Computed values

CsInBr2 (space group C2/c) by GGA-PBEsol => harmonic average of the effective mass of holes over crystal directions 0.682 m0